First-principles data

AM05 run on TaVSi2P2 (space group P4mm) finished: electronic density of states near the Fermi level (within about 0.4 eV) = 0.261 states/eV per atom
SevenNet-l3i5 (machine-learned potential) run on Co4Al3Ge (space group Pmmm), Ge(Al)^0 (next to 6 Al and 8 Co), supercell size: 32 atoms, reference: pure elements finished: formation energy E_f = 0.98 eV